Computed values

Calculations on F_O in amorphous In-Zn oxide (In:Zn = 1:5) (on a fourfold-coordinated O site with Zn (2.02, 2.04, 2.05 Å) and In (2.30 Å) neighbors in the pristine host) with HSE06 hybrid DFT (remark: a learned potential made the glass; not checked against measurements; one site in one model; the ion has left its site, so it's more like an interstitial near a neutral vacancy) yield a transition level ε(+1/-1) measured down from the CBM of -0.72 eV.
Calculations on gaseous MoHCl2 (name: dichlorohydridomolybdenum) with B2GP-PLYP-D3(BJ)//ωB97X-D3(BJ) (remark: not checked against measurements) yield an ionization energy without geometry relaxation of 8.88 eV, an adiabatic ionization energy (AIE) of 8.67 eV, a vertical electron affinity EA_v of 1.73 eV, an adiabatic electron affinity of 2.39 eV and a VDE (anion) of 2.85 eV.
Calculations on substitutional Fe on the S site in freestanding 2H-WS2 monolayer with rev-vdW-DF2 (remark: such values missed their lab check) yield a transition level ε(+1/0) measured from the VBM of 0.40 eV, a transition level ε(+1/0) measured down from the CBM of 1.46 eV, an ε(+1/0) − E_vac of -5.53 eV, a transition level ε(0/-1) measured from the VBM of 2.09 eV, a transition level ε(0/-1) measured down from the CBM of -0.23 eV and an ε(0/-1) − E_vac of -3.84 eV.
With r2SCAN meta-GGA, we obtain for an O atom (neighbours Zn at 1.90 Å (which has 4 O), Zn at 1.96 Å (4 O), In at 2.10 Å (5 O), Zn at 2.13 Å (4 O); 2.4 Å from the defect) at interstitial H (charge 0; as H on metal; nearest metals Zn at 1.7 Å, In at 2.2 Å, Zn at 2.4 Å, Zn at 2.6 Å and Zn at 3.2 Å) in a-InGaZnO (In:Ga:Zn = 1:1:2) (remark: a learned potential made the glass; the structure isn't a minimum in HSE06; this form is never the stable one in HSE06) an isotropic ¹⁷O hyperfine constant a_iso of -47.9 MHz, a principal ¹⁷O hyperfine coupling constant of smallest magnitude of -27.8 MHz, a ¹⁷O hyperfine coupling A_yy (intermediate-magnitude principal value) of -28.2 MHz and a principal value of A(¹⁷O) with the largest magnitude of -87.6 MHz.
With PBEsol ΔSCF on r2SCAN+rVV10 geometries, we obtain for an O atom (in C2H7HfO3; bonded to C and Hf; accepting an H bond from O; one of 2 alike) of the adsorbed product of the step O-Hf(OMe)3* + H2O → O-Hf(OH)(OMe)2* + MeOH (earlier: Hf(OMe)4 monomer binds at O-H and loses OMe as MeOH) on α-cristobalite SiO2(101) with 4.9 Q³ silanols/nm² (θ = 0.61 nm⁻²) (remark: not checked against measurements; the product may have lower forms) a binding-energy shift ΔE_b of the O 1s photoemission peak, with O attached to C and Hf in gaseous hafnium(IV) methoxide as the reference of 0.30 eV.
With transition-state theory on RPBE//r2SCAN+rVV10, we obtain for the etch step (*Ge)GeF3 + HF(g) + H2O(g) → *GeH + GeF4(g) + H2O(g) (HF breaking the last Ge-Ge back bond, with H2O as the proton's relay; once the site has reacted with 2 HF) on Ge(100)-(2×1), with one H on each dimer atom (1.28 nm² cell) (remark: r2SCAN+rVV10 missed its lab check on barriers) a log10 of the rate constant in s⁻¹ for reaction from the adsorbed state at 25 °C of -30.7, a log10 of the rate constant in s⁻¹ for reaction from the adsorbed state at 250 °C of -13.0 and a log10 of the rate constant in s⁻¹ for reaction from the adsorbed state at 600 °C of -3.5.
With scalar-relativistic CCSD(T), we obtain for the boron–molybdenum neutral-atom pair in isolation (lowest electronic state found, head-on collision, vs. center-of-mass energy) (remark: not checked against measurements) a turning-point distance for a collision energy of 1000 eV of 0.379 angstrom and a turning-point distance for a collision energy of 3000 eV of 0.236 angstrom.
Calculations on an In atom (neighbours O at 2.07, 2.08, 2.11, 2.16 and 2.16 Å; nearest metal Zn at 3.03 Å; 4.54 Å from the defect) at interstitial H (charge 0; as H on metal; nearest metals Zn at 1.7 Å, Zn at 1.8 Å, Zn at 2.9 Å, In at 3.1 Å and Zn at 3.2 Å) in amorphous In-Zn oxide (In:Zn = 1:2) with HSE06 on r2SCAN geometries (remark: a learned potential made the glass; this method's Ga and In couplings were 30 to 70% too small in two measured radicals; the isotropic part lacks core polarization; this form is never the stable one in HSE06) yield an a_iso(¹¹⁵In) of -46.2 MHz, a ¹¹⁵In HFCC (smallest-magnitude principal component) of -43.5 MHz, a ¹¹⁵In A-tensor principal value (middle by absolute value) of -46.7 MHz and a largest-magnitude principal value of the ¹¹⁵In hyperfine tensor of -48.5 MHz.
Calculations on an isolated Ru adatom at the B-type step (triangular microfacet) on Co(0001) with RPBE (remark: the same calculation in r2SCAN+rVV10 missed its lab check on barriers) yield an upper-terrace surface diffusion activation energy, hop mechanism of 0.095 eV, a step-edge diffusion barrier (hopping along the step's foot) of 0.332 eV, an activation energy for hopping down over the step edge, starting at the upper edge of 0.877 eV, a ΔE_ES for the hopping mechanism, E_TS(descent) − E_TS(terrace) of 0.836 eV, a descent saddle-point energy for the exchange mechanism, relative to the upper-edge adsorption site of 0.054 eV and an ES barrier for descent by exchange, E_saddle(step) − E_saddle(terrace) of 0.013 eV.
Calculations on an In atom (with a share of the trapped electrons; neighbours O at 2.08, 2.35, 2.35 and 2.48 Å; nearest metal In at 2.87 Å; 2.06 Å from the defect) at an O vacancy holding one H (charge -1; as H on metal; the missing O was bonded to 3 In; nearest metals In at 2.1 Å, In at 2.1 Å, In at 2.2 Å, Ga at 3.3 Å and In at 3.3 Å) in a-InGaZnO (In:Ga:Zn = 2:1:2) with HSE06 ΔSCF on r2SCAN geometries (remark: not checked against measurements; a learned potential made the glass; metals trap two of the electrons, and in HSE06 such forms are almost never as stable as charge +1; without the cell's charged background, about 0.2 eV higher per unit of positive charge) yield a XPS chemical shift ΔE_b of the In 3d level relative to its mean in the defect-free film of -0.10 eV.
With r2SCAN meta-GGA, we obtain for an H atom (of a hydroxyl; nearest O at 0.980 and 1.97 Å; its O has Ga at 2.03 Å (which has 5 O), In at 2.30 Å (4 O)) at interstitial H (charge -1; as a hydroxyl; nearest metals Ga at 2.4 Å, Ga at 2.7 Å, In at 2.7 Å, Ga at 2.8 Å and Ga at 3.1 Å) in a-InGaZnO (In:Ga:Zn = 2:1:1) (remark: such values missed their lab check, which had only other elements; a learned potential made the glass; the structure isn't a minimum in HSE06; it may ionize in a larger cell; metals trap two of the electrons, and in HSE06 such forms are almost never as stable as charge +1) a ²H NMR quadrupolar coupling parameter C_Q of 0.250 MHz and an EFG asymmetry parameter η of 0.05.
With r2SCAN meta-GGA, we obtain for an In atom (bonded to 5 O; 3.95 Å from the defect) at interstitial H (charge -1; as H on metal; nearest metals Zn at 1.8 Å, In at 1.8 Å, Ga at 2.5 Å, Ga at 3.1 Å and In at 3.2 Å) in amorphous In-Ga-Zn oxide (In:Ga:Zn = 2:2:1) (remark: not checked against measurements; a learned potential made the glass; usually not the lowest form at this charge; without the cell's charged background, about 0.2 eV higher per unit of positive charge; with the core hole its sign may differ) an In 1s XPS binding energy shift (initial-state approximation) referenced to the mean of all In sites in the defect-free film of 0.09 eV and an initial-state contribution to the In 1s binding energy shift, referenced to the same atom with no defect present of -0.27 eV.
Calculations on Al adlayer on the Ru(10-15) surface (supercell area of 1.35 nm²) with rev-vdW-DF2 (remark: lies above a mixture of thinner and denser layers in rev-vdW-DF2) yield a WF at 8.9 per nm² of 4.50 eV and a Bader net charge per adsorbed species (mean) at 8.9/nm² of 0.99 e.
Calculations on the ligand transfer F* + SiCl4 → Cl* + SiFCl3, which hands Cl to a top Ga atom (originally bonded to 3 F and 2 O; already with 1 Cl in place of as many F) on fluorinated β-Ga2O3(010) with 11.6×10¹⁴ F/cm² (1.37 nm² supercell) with transition-state theory on HSE06-D3(BJ)//r2SCAN+rVV10 (remark: r2SCAN+rVV10 missed its lab check on barriers; a lower path may exist; the surface is metastable, as it has a lower form) yield a common logarithm of the reaction frequency per free site in s⁻¹ at 150 °C, gas supplied at 1 Torr of -8.0, a common logarithm of the reaction frequency per free site in s⁻¹ at 250 °C, gas supplied at 1 Torr of -6.2, a common logarithm of the reaction frequency per free site in s⁻¹ at 350 °C, gas supplied at 1 Torr of -5.0, a log10 of the rate constant (s⁻¹) from the adsorbed state at 150 °C of -3.4, a log10 of the rate constant (s⁻¹) from the adsorbed state at 250 °C of -0.3 and a log10 of the rate constant (s⁻¹) from the adsorbed state at 350 °C of 1.8.
With harmonic transition-state theory on optB88-vdW//rev-vdW-DF2, we obtain for hydrogenation of the surface acac ligand to Hacac* by CH3CH2OH*, leaving CH3CH2O*, on Ni(111) (Hacac: acetylacetone (enol), acac: acetylacetonate) (remark: the same calculation in rev-vdW-DF2 missed its lab check on barriers) a 300 °C reverse rate constant per site at unit coverages, log10(k/s⁻¹) of 11.0.
Calculations on Cu on B's site in BN [F-43m] (in its lowest form at each charge) with DD-r2SCAN (remark: not checked against measurements) yield a P_min (q = -1, E_F at VBM), lowest principal value of the elastic dipole tensor P_ij (P > 0 for expansion) of 19.3 eV, a middle of the three eigenvalues of the elastic dipole P, charge state q = -1, Fermi level pinned at the VBM, P > 0 for expansion of 26.7 eV and an elastic dipole tensor, max. principal value (q = -1, E_F at VBM, > 0 for expansion) of 26.7 eV.